{"formula": "37.9Ta2O5-40HfO2-22.1ZrO2 glass (mol%)", "xc": "DFT-r2SCAN", "remark": "a learned potential made the glass", "static relative permittivity ε_r": 20.4}
{"formula": "87HfO2-13Nb2O5 glass (mol%)", "xc": "r²SCAN with HSE06's shift", "remark": "a learned potential made the glass", "calculated band gap energy by the Tauc method [eV]": 4.54, "n at 633 nm": 2.126}
{"formula": "28.3Al2O3-16.7Nb2O5-30.4HfO2-24.6TiO2 glass (mol%)", "xc": "r²SCAN with HSE06's shift", "remark": "a learned potential made the glass", "calculated band gap energy by the Tauc method [eV]": 4.36, "n at 633 nm": 2.071}
{"formula": "67.4SiO2-25.7MgO-7B2O3 glass (mol%)", "xc": "r²SCAN+rVV10", "remark": "a learned potential made the glass", "ρ [g cm⁻³]": 2.388, "Young's modulus [GPa]": 65.4, "average cation coordination number": 4.05, "average nearest-neighbor bond length [Å]": 1.713, "E_form [eV atom⁻¹]": -2.90}
{"formula": "93.6HfO2-6.4Ta2O5 glass (mol%)", "xc": "DFT-r2SCAN", "remark": "a learned potential made the glass", "static relative permittivity ε_r": 20.1}
{"formula": "Co40Fe40B20 glass", "xc": "DFT-r2SCAN", "remark": "a learned potential made the glass", "ρ [g cm⁻³]": 7.837, "mean coordination number (MCN)": 12.3, "average nearest-neighbor bond length [Å]": 2.444, "E_form [eV atom⁻¹]": 0.00192}
{"formula": "amorphous Ge31Sb17Te45.2S6.8", "xc": "DFT-HSE06", "remark": "a learned potential made the glass", "calculated bandgap without tail states [eV]": 1.28}
{"formula": "67.4SiO2-29MgO-3.6B2O3 glass (mol%)", "xc": "r²SCAN+rVV10", "remark": "a learned potential made the glass", "ρ [g cm⁻³]": 2.488, "Young's modulus [GPa]": 78.6, "average cation coordination number": 4.12, "average nearest-neighbor bond length [Å]": 1.736, "E_form [eV atom⁻¹]": -2.94}
{"formula": "40.3In2O3-28.8ZnO-27.3MgO-3.6Ga2O3 glass (mol%)", "xc": "r²SCAN with HSE06's shift", "remark": "a learned potential made the glass", "n at 633 nm": 2.050}
{"formula": "amorphous Si58C19H16O7 at 2.292 g/cm³", "xc": "r²SCAN with HSE06's shift", "remark": "a learned potential made the glass; this method failed a lab check: refractive index", "n at 633 nm": 3.085}
{"formula": "65.5SiO2-9.9Al2O3-17.5ZnO-7Na2O glass (mol%)", "xc": "r²SCAN with HSE06's shift", "remark": "a learned potential made the glass", "calculated band gap energy by the Tauc method [eV]": 5.25, "n at 633 nm": 1.526}
{"formula": "Si64C20N8H8 glass (2.580 g/cc)", "xc": "r²SCAN+rVV10", "remark": "a learned potential made the glass", "Young's modulus [GPa]": 169, "mean coordination number (MCN)": 3.91, "average nearest-neighbor bond length [Å]": 2.076, "E_form [eV atom⁻¹]": 0.0317, "pressure P [GPa]": -0.89}
{"formula": "amorphous In53Ga21Zn16Sn10 oxide", "xc": "r²SCAN with HSE06's shift", "remark": "a learned potential made the glass", "n at 633 nm": 2.083}
{"formula": "34ZrO2·33HfO2·33TiO2 glass", "xc": "r²SCAN with HSE06's shift", "remark": "a learned potential made the glass", "calculated band gap energy by the Tauc method [eV]": 4.33, "n at 633 nm": 2.209}
{"formula": "77.3SiO2-22.7La2O3 glass (mol%)", "xc": "a learned potential", "ρ [g cm⁻³]": 3.883, "number density (ρ_N) [atoms/nm³]": 67.12, "average cation coordination number": 5.149}
{"formula": "amorphous In58Ga42 oxide", "xc": "DFT-r2SCAN", "remark": "a learned potential made the glass", "static relative permittivity ε_r": 14.2}
{"formula": "amorphous In88Ga6Si6 oxide", "xc": "r²SCAN with HSE06's shift", "remark": "a learned potential made the glass", "n at 633 nm": 2.093}
{"formula": "53.3Al2O3-33.6La2O3-13.1HfO2 glass (mol%)", "xc": "DFT-r2SCAN", "remark": "a learned potential made the glass", "static relative permittivity ε_r": 15.0}
{"formula": "amorphous Zr53La26Ta11Hf10 oxide", "xc": "r²SCAN with HSE06's shift", "remark": "a learned potential made the glass", "calculated band gap energy by the Tauc method [eV]": 5.12, "n at 633 nm": 2.125}
{"formula": "Ge29Sn12Si9Te50 glass", "xc": "r²SCAN+rVV10", "remark": "a learned potential made the glass", "ρ [g cm⁻³]": 5.355, "Young's modulus [GPa]": 27.1, "mean coordination number (MCN)": 3.03, "average nearest-neighbor bond length [Å]": 2.720, "E_form [eV atom⁻¹]": 0.00844}
{"formula": "43SiO2·57TeO2 glass", "xc": "r²SCAN+rVV10", "remark": "a learned potential made the glass", "ρ [g cm⁻³]": 4.346, "Young's modulus [GPa]": 52.6, "average cation coordination number": 4.08, "average nearest-neighbor bond length [Å]": 1.822, "E_form [eV atom⁻¹]": -1.87}
{"formula": "69.3TiO2-30.7Al2O3 glass (mol%)", "xc": "r²SCAN with HSE06's shift", "remark": "a learned potential made the glass", "calculated band gap energy by the Tauc method [eV]": 4.16, "n at 633 nm": 2.085}
{"formula": "amorphous Ge30Se55S15", "xc": "DFT-r2SCAN", "remark": "a learned potential made the glass", "static relative permittivity ε_r": 7.24}
{"formula": "As43Si26Te31 glass", "xc": "r²SCAN with HSE06's shift", "remark": "a learned potential made the glass", "n at 1550 nm": 3.344}